r2SCAN+rVV10 predicts that C11H12ClO4P in P-1 has a number of 2p electrons per oxygen atom in filled states of 4.5, a mean energy of the filled oxygen 2p states measured from the valence band edge of -4.54 eV, a number of 3p electrons per chlorine atom in filled states of 5.0 and a mean energy of the filled chlorine 3p states measured from the valence band edge of -3.83 eV.
r2SCAN gives V$_{2}$RbSbO$_{8}$ in Pnma a convex hull distance ΔE$_{hull}$ of 0.0 meV/atom, a cohesion energy of 5.21 eV atom⁻¹, a ρ of 4.00 g/cm^3 and a spin-orbit-corrected formation energy per atom of -2.255 eV atom⁻¹.
r2SCAN predicts that ScHfAu4 in C2/m (remark: metallic, and in good metals electrons carry most of the heat) has a bulk/shear modulus ratio of 2.39, a longitudinal sound velocity of 3.94 km/s, a transverse elastic wave velocity v$_{t}$ of 2.04 km/s, a Debye sound velocity v$_{D}$ of 2.28 km/s, a θ$_{D}$ of 258 K and a glass limit of κ$_{lat}$ of 0.64 W m-1 K-1.
r2SCAN predicts that CrMgNa$_{2}$H$_{6}$ in P4/mmm has a DOS at the Fermi level of 0.067 per eV per atom.
r2SCAN gives ordered Zr$_{3}$In$_{0.5}$Ga$_{0.5}$ in Pm$\bar{3}$ a number of 4d electrons per zirconium atom in filled states of 3.1, a DOS-weighted average of E − E$_{F}$ over occupied Zr 4d states of -1.51 eV, a number of 5s electrons per indium atom in filled states of 1.1, a DOS-weighted average of E − E$_{F}$ over occupied In 5s states of -6.41 eV, a number of 5p electrons per indium atom in filled states of 2.5 and a DOS-weighted average of E − E$_{F}$ over occupied In 5p states of -2.39 eV.
r2SCAN predicts that K2SbF6 in P42/mnm has an average electron effective mass of 5.20 m_0.
r2SCAN gives In$_{2}$Pd$_{6}$B in P4/mmm a ρ × λ (worst axis) of 22.3 ×10⁻¹⁶ Ω m².
r2SCAN+rVV10 gives CuY$_{8}$As$_{3}$Te$_{4}$ in R$\bar{3}$m a DOS-weighted average of E − E$_{F}$ over occupied As 4p states of -3.14 eV, a number of 5s electrons per tellurium atom in filled states of 1.6, a DOS-weighted average of E − E$_{F}$ over occupied Te 5s states of -12.34 eV, a number of 5p electrons per tellurium atom in filled states of 4.6 and a DOS-weighted average of E − E$_{F}$ over occupied Te 5p states of -3.96 eV.
r2SCAN predicts that FeGe$_{4}$P$_{4}$ in P1 has a number of 3d electrons per iron atom in filled states of 7.1, a mean energy of the filled iron 3d states measured from the valence band edge of -1.22 eV, a number of 4s electrons per germanium atom in filled states of 1.4, a mean energy of the filled germanium 4s states measured from the valence band edge of -8.59 eV, a number of 4p electrons per germanium atom in filled states of 2.5 and a mean energy of the filled germanium 4p states measured from the valence band edge of -4.31 eV.
r2SCAN shifted to the HSE06 gap+SOC gives Bi$_{2}$BaF$_{8}$ in C2/m a long-wavelength refractive index of 1.77, an ion-clamped dielectric constant of 3.14, a n at 589 nm of 1.80, a double refraction at long wavelengths of 0.021, a Δn at 589 nm of 0.022 and a constringence of 34.
HSE06 gives ordered KBr$_{0.25}$Cl$_{0.75}$ in Cmmm a computed VBM–CBM gap of 6.09 eV.
r2SCAN+rVV10 predicts that Cd$_{2}$HgSeS$_{2}$ in Cmc2$_{1}$ has a bulk/shear modulus ratio of 4.10, a longitudinal sound velocity of 3.62 km/s, a transverse elastic wave velocity v$_{t}$ of 1.56 km/s, a Debye sound velocity v$_{D}$ of 1.76 km/s, a θ$_{D}$ of 176 K and a glass limit of κ$_{lat}$ of 0.42 W m-1 K-1.